Crystal & Space group & Case & Theory & Remark & Result \\
\hline
the reaction Rh(CH2CHCHCH2)(Cp)* → Rh(Cp)* + CH2CHCHCH2* on Rh(111) precovered with 12.7 H per nm² & - & 1.57 nm² cell & harmonic transition-state theory on rev-vdW-DF2 & this method missed its lab check on clean surfaces' barriers; no saddle was found on the path; may be too fast, as any rise to the separated fragments isn't counted & log10(s$_{r}$) at 300 °C, with s$_{r}$ the reactive sticking coefficient without blocking by the layer -0.1 \\
the aqueous cleavage of the In-P bond of In(OH)2(H2O)-PH2 (a cluster model of InP) by acid hydrolysis with H3O⁺ & - & 3 further explicit waters, etchant at 1 mol/L, hydrolysis & r²SCAN-D4/SMD//B3LYP-D4 & this method missed its lab check; the metal has fewer neighbors than in many solids, so may react far more easily than its film; the metal may hold too few waters; ωB97M-V's barriers on metals are below measured ones & overall free-energy barrier ΔG‡ (25 °C, largest climb from the reactants or any earlier minimum) 74.7 kJ/mol; log10 of the pseudo-first-order Eyring rate constant per bond in s⁻¹ at 25 °C and 1 mol/L etchant -0.3 \\
am-InGaZnO$_{4}$ & - & O atom (bonded to 1 In, 2 Ga and 1 Zn; 2.99 Å from the defect) at an O vacancy holding one H (charge -1; as H on metal; the missing O was bonded to 1 In, 1 Ga and 1 Zn; nearest metals Ga at 1.7 Å, Zn at 1.7 Å, In at 2.4 Å, Ga at 2.6 Å and In at 2.9 Å) & r²SCAN & not checked against measurements; a learned potential made the glass; it may ionize in a larger cell; metals trap two of the electrons, and in HSE06 such forms are almost never as stable as charge +1; without the cell's charged background, about 0.2 eV higher per unit of positive charge; with the core hole its sign may differ & initial-state chemical shift of the O 1s binding energy from its mean in the defect-free film -0.31 eV; initial-state contribution to the O 1s binding energy shift, referenced to the same atom with no defect present -0.10 eV \\
4H-SiC & P6$_{3}$mc, no. 186 & B–Be defect pair (BSi–BeSi), 4H polytype, charge -1, C1 symmetry, local vibrational mode: the 3rd highest of 3, mostly of atoms other than the defect's B and Be, in a phonon gap & HSE06 at r²SCAN's lattice & its lab check passed, but had no case like this & harmonic wavenumber ν̃ 714 cm⁻¹ \\
solid Ta(C2H6NO)(NMe2)4 (C2H6NO has SMILES CN(C)[O-]) & - & molecular crystal, space group Pca21, 8 formula units per primitive cell & rev-vdW-DF2 & - & mass density 1.703 g/cc; shortest unit-cell edge 11.901 Å; intermediate unit cell dimension 16.112 Å; max(a, b, c) 16.978 Å \\
Ce-doped InGaZnO$_{4}$ (R3m, 11.1% of Zn sites substituted, 1.4×10²¹ cm⁻³) & - & layered Ga/Zn ordering, periodically repeated neutral impurities, r2SCAN lattice of the pure host crystal, spin-orbit coupling not included & r²SCAN & not checked against measurements; one dopant per cell can't show mixed charge states & number of conduction electrons per impurity atom 1 \\
AlN(0001) with 75% of the top-layer Al atoms terminated by OH and 25% by H$_{2}$O & - & etch step *Al + *OH + HI(g) → *Al-I + H2O(g) (HI turning OH into H2O), 1.00 nm² slab model & RPBE//r²SCAN+rVV10 & not checked against measurements; other bonds change too; the polar slab has an unscreened field; the surface is metastable, as it has a lower form & energy of the separated products relative to the separated reactants 0.22 eV \\
hydroxylated m-HfO$_{2}$($\bar{1}$11) with terminal and bridging OH coverages of 2.3 and 2.3 nm⁻² & - & Si atom (bonded to 3 H, and to O of the surface) of intact adsorbed SiH3Cl, coverage 0.76 × 10¹⁴ cm⁻² & r²SCAN ΔSCF on r²SCAN+rVV10 geometries & not checked against measurements; partly dissociated, with a bond stretched by over 18%; at best metastable, as a reacted form is lower & Si 2p3/2 CLS (reference: Si bonded to 3 H and Cl in SiH$_{3}$Cl gas) -1.81 eV; initial-state part of the Si 2p3/2 binding-energy shift relative to Si bonded to 3 H and Cl in gas-phase SiH$_{3}$Cl -0.25 eV; final-state relaxation contribution to the Si 2p3/2 BE shift with respect to the Si atom bonded to 3 H and Cl in the gas-phase SiH$_{3}$Cl molecule -1.56 eV \\
hexafluorobutadiene adsorbed on bare GaAs(110) & - & non-dissociative adsorption, θ = 0.74 nm⁻² & ωB97M-V//r²SCAN+rVV10 & the same calculation in r2SCAN+rVV10 missed its lab check & adsorption energy (negative if bound) -1.23 eV \\
corundum (Al$_{2}$O$_{3}$) & - & Pt-on-Al substitution (PtAl), total spin moment of 1 μB in the 0 charge state and 2 μB in the -1 charge state & r²SCAN & this method missed its lab check & (0/1−) defect level above the top of the valence band 4.02 eV; (0/1−) defect level below the bottom of the conduction band 3.13 eV \\
O(ads) on Mo(321) predosed with F to 10.8 atoms per nm² & - & lateral cell area: 1.11 nm² & rev-vdW-DF2 & - & minimum adsorbate–surface O–Mo distance 1.99 Å \\
am-In$_{2}$O$_{3}$ & - & O atom (neighbours In at 2.13 Å (which has 5 O), In at 2.15 Å (6 O), In at 2.25 Å (5 O), In at 2.35 Å (6 O); 2.44 Å from the defect) at an O vacancy holding one H (charge +1; as H on metal; the missing O was bonded to 4 In; nearest metals In at 2.3 Å, In at 2.4 Å, In at 2.5 Å, In at 2.6 Å and In at 3.5 Å) & HSE06 on r²SCAN geometries & such values missed their lab check; a learned potential made the glass & ¹⁷O quadrupolar coupling constant C_Q 2.81 MHz; asymmetry parameter η of the electric field gradient tensor 0.53 \\
clean Ni(111) & - & ordered monolayer of the phosphonic acid C11H25O3P (R-PO(OH)2 → RPO3H* + ½ H2, R = undecyl), surface density 4.81 molecules per nm², 1 in each cell & BEEF-vdW on rev-vdW-DF2 geometries & not checked against measurements; uncertain by about 0.2 μB & adsorption-induced change in the spin magnetic moment of the ferromagnetic slab 0.2 μB per molecule \\
Mo$_{2}$C & Pbcn, no. 60 & Ag diffusing interstitially, a < c < b & r²SCAN & - & silver Bader net charge in the minimum-energy state -0.33 e; m_Ag, lowest-energy state 0 μ_B; ground-state relaxation volume 18.8 Å^3; nearest silver-carbon separation in the lowest-energy state 2.37 Å; nearest silver-molybdenum separation in the lowest-energy state 2.45 Å \\
hydrolytic cleavage of the silicon–oxygen bond of the SiGe model compound SiH(GeH$_{3}$)$_{2}$-OH facilitated by aqueous H$_{3}$PO$_{4}$ & - & 3 additional explicit water molecules, 1 M etchant, associative mechanism & ωB97M-V/SMD//B3LYP-D4 & this method missed its lab check & overall free-energy barrier ΔG‡ (25 °C, largest climb from the reactants or any earlier minimum) 66.7 kJ/mol; log10 of the pseudo-first-order Eyring rate constant per bond in s⁻¹ at 25 °C and 1 mol/L etchant 1.1; Eyring log(k$_{2}$/M⁻¹ s⁻¹) per bond at 25 °C and infinite dilution 1.1 \\
amorphous indium gallium oxide with an atomic In:Ga ratio of 1:1 & - & O atom (bonded to 1 In and 2 Ga; 2.51 Å from the defect) at an O vacancy (charge +2; the missing O was bonded to 3 Ga; nearest metals Ga at 2.0 Å, Ga at 2.2 Å, Ga at 2.3 Å, Ga at 3.2 Å and In at 3.5 Å) & LAK on r²SCAN geometries & such values missed their lab check; a learned potential made the glass & ¹⁷O quadrupolar coupling constant C_Q 5.70 MHz \\
CH$_{3}$CH$_{2}$I(ads) → C$_{2}$H$_{5}$(ads) + I(ads) on Ru(0001) at a F precoverage of 11.8 nm⁻² & - & lateral cell area: 1.02 nm² & harmonic transition-state theory on rev-vdW-DF2 & this method missed its lab check on clean surfaces' barriers; the layer rearranges into a higher form than its reference, and a lower one may exist; the barrier may be far too high, as the path may not begin at the reactant's lowest pose; only an estimate, as no saddle converged & log10 k$_{b}$ (s⁻¹ per site, unit coverages) at 300 °C -1.0 \\
Mo substitution for Ni at the Σ11 (113)[1$\bar{1}$0] symmetric tilt GB in fluorite NiSi$_{2}$ & - & replacing Ni at the most compressed boundary site, coverage of one solute atom per 0.72 nm² & r²SCAN & not checked against measurements & E$_{seg}$ relative to a substitutional site in bulk NiSi$_{2}$ (negative if bound) 0.47 eV \\
an As vacancy near the interface of pseudomorphic Al0.25Ga0.75As on GaAs(001) & - & 7.8 Å into the Al0.25Ga0.75As from interface 2, at a site bonded to 1 Al + 3 Ga & HSE & one site in one model; one charge is only metastable; this method missed its lab check & mass-weighted distortion ΔQ (+3/+1) 13.1 amu^½ Å \\
aqueous cleavage of the Si-B bond of SiH2(OH)-BH3⁻ (a cluster model of boron-doped silicon) by F⁻ with NH4⁺ & - & reactants plus 3 explicit H2O, preformed etchant complex conc. 1 M, direct non-adduct route & ωB97M-V/C-PCM//B3LYP-D4 & this method missed its lab check & ΔG$_{PC}$ relative to isolated reactants (T = 25 °C) -68.0 kJ/mol \\
α-cristobalite SiO2(101) with 4.9 single silanols per nm² & - & band of the rock of CH3 bonded to N (mixed with the antisymmetric deformation of CH3 bonded to N; the highest in wavenumber of 3 such; 3 modes per cell) at the reacting site after the step Zn-O-H* + Hf(NMe2)4 → Zn-O-Hf(NMe2)3* + HNMe2 (earlier: ZnMe2 binds at O-H and loses Me as CH4, then H2O replaces the grafted group's Me with OH, releasing CH4), 1.6 nm² cell & r²SCAN+rVV10 & not checked against measurements; the product may have lower forms & surface-normal component of the infrared intensity per cell 21 km/mol \\
GeSe$_{2}$ in non-crystalline form & - & one triplet O2 molecule, at one cell's bottleneck, in a ring of 10 Ge and 10 Se atoms, centred 2.5 Å from the nearest atom of the undisturbed glass, closest contact O to Se 2.89 Å & r²SCAN+rVV10 & not checked against measurements; a learned potential made the glass; the search can miss sites where the gas takes an electron or reacts; the top is approximate, as no saddle converged & permeation barrier (highest point on the lowest-barrier path through the glass, relative to the free gas) 0.23 eV; energy barrier for diffusion along the easiest path through the glass (highest point minus lowest-energy site) 0.48 eV; change in the permeation barrier due to zero-point motion 0.03 eV \\
amorphous 3:2:1 indium-gallium-zinc oxide & - & Ga atom (bonded to 4 O; 3.76 Å from the defect) at an O vacancy with one H 2.0 Å away (charge -1; as H on metal; the missing O was bonded to 3 In and 1 Ga; the metals nearest to the vacant site are Ga at 1.8 Å, In at 1.8 Å, In at 2.2 Å, In at 2.4 Å and Ga at 3.8 Å) & HSE06 on r²SCAN geometries & such values missed their lab check; a learned potential made the glass; it may ionize in a larger cell; metals trap two of the electrons, and in HSE06 such forms are almost never as stable as charge +1 & C_Q(⁷¹Ga) -23.1 MHz \\
TiCl$_{4}$ on the Al-terminated (110) surface of Al$_{3}$Ti precovered with 17.9 Ti/nm² & - & lateral cell area: 1.4 nm² & RPBE//rev-vdW-DF2 & the same calculation in rev-vdW-DF2 missed its lab check on clean surfaces; the surface itself rearranges; the program warned about an electronic state; it may split as it lands & adsorption energy E$_{ads}$ (negative = bound) -5.05 eV; change in E$_{ads}$ with respect to the pristine surface (positive = less strongly bound) -3.98 eV \\